Calculated properties

| Compound | Symmetry | Functional | Remark | Result | experimental value |
|---|---|---|---|---|---|
| CoPdPt | Cmcm, no. 63 | r²SCAN | - | average Bader charge of Co 0.53 e; average Bader charge of Pd -0.02 e; average Bader charge of Pt -0.50 e | - |
| ScMgRhPd | F-43m | r²SCAN | - | average volume per atom 16 Å³/atom | - |
| Fr<sub>2</sub>PbS<sub>2</sub> | P2<sub>1</sub>/c, no. 14 | r2SCAN+rVV10 | - | formation energy from the elements -1.0 eV/atom | - |
| Ca2In3 | Fdd2 | r²SCAN | - | D(E<sub>F</sub>) 0.39 per eV per atom | - |
| Cu4SnS4 | P21/c | r²SCAN | - | distance to the convex hull 51 meV/atom; cohesion energy 3.74 eV/atom; density ρ 4.98 g/cm³; E<sub>form</sub> (SOC) -0.334 eV/atom | density 4.953 g/cm³ (α, monoclinic, 170 K, from X-rays); Cu4SnS4 (Pnma): formation enthalpy -327.7 kJ/mol, or -0.3774 eV/atom (298 K, EMF) |
| ScZr<sub>2</sub>Ni<sub>4</sub>Ge<sub>2</sub>Si<sub>2</sub> | Immm, no. 71 | r²SCAN | - | real relative permittivity (n² − k²) at 633 nm 6.7; ε<sub>2</sub> at 633 nm 20 | - |
| CrFe<sub>3</sub>As<sub>4</sub> | Pm, no. 6 | r²SCAN | metallic, and in good metals electrons carry most of the heat | B/G ratio 1.14; speed of sound (longitudinal) 4.71 km/s; shear-wave speed c<sub>s</sub> 3.00 km/s; Debye-averaged speed of sound 3.30 km/s; Debye temp. 399 K; κ<sub>min</sub> 0.99 W/(m K) | - |
| Y<sub>2</sub>SnGe<sub>2</sub> | Cmmm, no. 65 | r²SCAN | - | interband contribution to ε<sub>2</sub> at 0.5 eV 59; interband contribution to ε<sub>2</sub> at 0.75 eV 32; interband contribution to ε<sub>2</sub> at 1 eV 28; interband contribution to ε<sub>2</sub> at 1.25 eV 26; interband contribution to ε<sub>2</sub> at 1.5 eV 25; interband contribution to ε<sub>2</sub> at 2 eV 21 | - |
| C<sub>12</sub>H<sub>16</sub>Br<sub>2</sub>O<sub>2</sub> | P-1, no. 2 | r2SCAN+rVV10 | - | electron band mass 11.00 m_0 | - |
| Y<sub>3</sub>Mg<sub>3</sub>Ag<sub>2</sub> | P-62m, no. 189 | r²SCAN | - | D(E<sub>F</sub>) 0.91 per eV per atom | - |
| Rb<sub>4</sub>Sm<sub>3</sub>PuS<sub>8</sub> | R-3m, no. 166 | r2SCAN+rVV10 | - | total mag. moment w/o 4f contribution 5 μB per formula unit; μ₀M (excl. 4f moments) 0.13 T | - |
| BaUP<sub>2</sub>S<sub>8</sub> | P4<sub>2</sub>/mbc, no. 135 | r2SCAN+rVV10 | - | number of electrons in occupied 3p states per S atom 4.6; mean energy of the filled sulfur 3p states measured from the valence band edge -2.64 eV | - |